Calculated properties

ωB97M-V/SMD//B3LYP-D4 gives the second activated complex formed when an aqueous HF2⁻ ion cleaves the gallium–nitrogen bond of the GaN model compound Ga(OH)F(H2O)-NHGa(OH)2(H2O) (3 further explicit waters, etchant at 1 mol/L, a path on which the metal first binds the new group; at this point: Ga-F forms) a WBI of the Ga–N bond to the leaving group of 0.55, a q_IAO(central Ga) of 1.40 e, an IAO partial charge of the leaving nitrogen atom of -0.95 e and a WBI(Ga–F, forming) of 0.10.